Calculated properties

With PBE+U, we obtain for a (110)-oriented surface of Mn$_{2}$V$_{2}$O$_{7}$ (C2/m) (10.0 Å film) a magnetic moment per atom of 0.91 μB per atom.